Computed values

| crystal | symmetry | method | DOS near E_F (about ±0.4 eV) [states/eV per atom] |
|---|---|---|---|
| BaScB₂O₆ | R3̄ | HSE06 | 0.349 |